Simulation summary

## Os3Ge4As3 in #229
r2SCAN+rVV10 results
bulk elastic modulus: 182 GPa

## MgSi16O32 in P2/m
DFT-r2SCAN results
bulk elastic modulus: 20 GPa

## Hf2Ti2Al3 in #191
DFT-r2SCAN results
bulk elastic modulus: 123 GPa

## MnFeN2 in #115
DFT-r2SCAN results
bulk elastic modulus: 160 GPa

## WO2 in #14
r2SCAN+U results
bulk elastic modulus: 150 GPa

## Sr4Bi3I in #229
r2SCAN+rVV10 results
bulk elastic modulus: 35 GPa

## Co2Be9Al in #115
DFT-r2SCAN results
bulk elastic modulus: 158 GPa

## SrAgTeF in #129
DFT-r2SCAN results
bulk elastic modulus: 52 GPa

## Ba3Ta6Si4O26 in #189
DFT-r2SCAN results
bulk elastic modulus: 111 GPa

## BeAl4Te7 in C2
DFT-r2SCAN results
bulk elastic modulus: 33 GPa

## CaZn2Al2Ge2 in P-3m1
DFT-r2SCAN results
bulk elastic modulus: 64 GPa

## InTh4S3 in #221
DFT-r2SCAN results
bulk elastic modulus: 99 GPa